Simulation summary

Cu2NiSn [Cmcm], (001) surface, 8.7 Å film by r²SCAN (remark: doubtful) -> mean density of states in a window of roughly ±0.2 eV centred on E$_F$ 0.430 states/eV per atom
tetragonal RhPt [P4/mmm], (110) slab, 7.7 Å thick by GGA-PBEsol -> mean density of states in a window of roughly ±0.2 eV centred on E$_F$ 1.606 states/eV per atom
tetragonal YSc$_3$InN$_5$ [I4mm], (110) slab, 6.9 Å thick by r²SCAN -> E$_{vac}$ − E$_{VBM}$ 3.6 eV
1T-tin(IV) selenide, two-dimensional (2D) nanosheet, 1-layer by HSE06@PBE -> calculated energy band gap 1.4 eV; vs experiment: bulk SnSe2 (CdI2 type, P-3m1): band gap 0.97 eV (single crystal, 300 K, indirect, forbidden transitions, optical absorption edge)
trigonal Ti$_4$Al$_2$CN [P-3m1], (10-10) slab, 5.3 Å thick by GGA-PBE -> E$_{surf}$ 2.3 J/m2
orthorhombic ruthenium diboride, neutral interstitial B, 24-atom supercell, Ru-rich conditions by GGA-PBEsol -> formation enthalpy 3.3 eV
orthorhombic HfTa$_2$Si$_6$ [C222] by r2SCAN+D3(BJ)-ATM+SOC -> mean density of states in a window of roughly ±0.4 eV centred on E$_F$ 0.224 states/eV per atom
rhombohedral Li$_5$Sn$_2$ [R-3m], (0001) slab, 13.2 Å thick by r²SCAN -> mean density of states in a window of roughly ±0.2 eV centred on E$_F$ 0.485 states/eV per atom
orthorhombic Sr$_2$PdAu$_3$Ge$_4$ [C222] by r²SCAN -> ρ$_{calc}$ 9.185 g/cm^3, ⟨d$_{NN}$⟩ 2.740 Å, lattice parameter a 6.402 Å, lattice parameter b 10.27 Å, c 6.395 Å, average nearest-neighbor distance around Pd (CN = 4) 2.552 Å
rhombohedral Cd$_2$Zn$_3$S$_3$Te$_2$ [R3m], Sb-for-Te substitution (site 2 of 2), sublattice concentration 1/8 by optB86b-vdW (remark: doubtful: it includes the strain energy of another functional's geometry) -> substitution energy 1.3 eV
tetragonal HfZrCrN$_3$ [I4mm] by GGA-PBE -> mean density of states in a window of roughly ±0.2 eV centred on E$_F$ 0.338 states/eV per atom, spin polarization P close to the Fermi level 5.00 %, G$_H$ 139.0 GPa, Young's modulus (Voigt–Reuss–Hill average) 346.1 GPa, C$_{11}$ 411.2 GPa, C$_{12}$ 151.5 GPa
monoclinic Y$_3$GaSc$_6$N$_{10}$ [Pm] by AM05 (remark: doubtful: the gap is so narrow that the bands may be inverted) -> harmonic average of the effective mass of holes over crystal directions 0.365 m_e
tetragonal LiBSiO$_4$ [I-4], Ni-for-B substitution, sublattice concentration 1/5 by PBE0 (remark: doubtful) -> calculated largest gap near E$_F$ 4.387 eV
monoclinic Bi$_3$V$_3$N$_8$ [Pm], Si-for-Bi substitution (site 1 of 3), sublattice concentration 1/6 by LDA -> substitution energy -1.9 eV
HfVO$_4$, slab model of the (110) surface, thickness ≈ 7 Å, indexed as {100} in the underlying tetragonal cell by r²SCAN -> EA 5.1 eV
rock-salt thallous bromide [Fm-3m] by PW91 (remark: doubtful: it includes the strain energy of another functional's geometry) -> formation energy per atom -0.9 eV/atom; vs experiment: TlBr (Pm-3m): formation enthalpy -41.29 kcal/mol
cubic In$_4$SbP$_3$ [P-43m] by MACE-MPA-0+D3(BJ) (machine-learned potential) -> bulk modulus B 64 GPa
Pt2Mo-type VNi$_2$, (100) slab, 5.1 Å thick by PET-OMAD-S (machine-learned potential) -> E$_{surf}$ 3.0 J/m2
PtTe, (10-10) film, about 7 Å thick, with Se for the outermost Te by GGA-PBE -> workfunction 5.3 eV
monoclinic NiCu$_5$ [P2/m] by GGA-PBEsol -> mean density of states in a window of roughly ±0.2 eV centred on E$_F$ 0.448 states/eV per atom
monoclinic Hf$_2$TiVO$_8$ [Pm], In-for-Hf substitution (site 1 of 2), sublattice concentration 1/4 by r2SCAN+rVV10 -> net magnetic moment of the simulation cell (spin only) 1 μ_B, max. atomic spin moment m$_s$ 0.838 μ_B
tetragonal NbNiAl$_2$ [I-4m2], (100) slab, 5.7 Å thick by MACE-MPA-0 (machine-learned potential) -> E$_{surf}$ 1.8 J/m2
tetragonal TiCuAl$_4$ [P4/nmm] by GGA-PBE -> lattice parameter a 4.037 Å, c 13.46 Å, ρ$_{calc}$ 3.320 g/cm^3, ⟨d$_{NN}$⟩ 2.589 Å, smallest interatomic separation 2.482 Å
tetragonal HfWO$_4$ [I-4m2], (100) slab, 4.0 Å thick by GGA-PBE -> E$_{surf}$ 0.8 J/m2
orthorhombic TiTaNbMo$_3$ [Cmm2], (010) slab, 9.1 Å thick by LDA -> ⟨d$_{NN}$⟩ 2.676 Å, film thickness (nucleus to nucleus) 6.879 Å, smallest interatomic separation 2.634 Å
tetragonal NaCuO [I4/mmm], neutral vacancy on the O sublattice, 36-atom host supercell, chemical potentials taken from the elemental phases by MACE-MPA-0 (machine-learned potential) -> formation enthalpy 4.6 eV
2H-elemental silver, (10-10) slab, 9.9 Å thick by GGA-PBEsol -> E$_{surf}$ 1.0 J/m2; vs experiment: Ag (phase not stated): mean surface energy 1.12 J/m² (at melting point)
orthorhombic CsRbO$_2$ [Imm2], (100) slab, 10.5 Å thick by HSE06@PBE -> E$_{vac}$ − E$_{VBM}$ 3.3 eV
Mn2AuAl [Pmmm], (110) surface, 9.0 Å film by GGA-PBEsol -> mean density of states in a window of roughly ±0.2 eV centred on E$_F$ 0.845 states/eV per atom, spin polarization P close to the Fermi level -52.88 %, max. atomic spin moment m$_s$ 3.451 μ_B
rhombohedral HfSiC$_2$ [R3m], (11-20) slab, 9.8 Å thick by GGA-PBE -> EA 2.9 eV
rock-salt indium(III) nitride by PBEsol+D3 (remark: doubtful) -> mean density of states in a window of roughly ±0.4 eV centred on E$_F$ 0.031 states/eV per atom
half-Heusler MnCoSb [F-43m], (110) surface, 10.3 Å film by MACE-MPA-0 (machine-learned potential) -> E$_{surf}$ 1.1 J/m2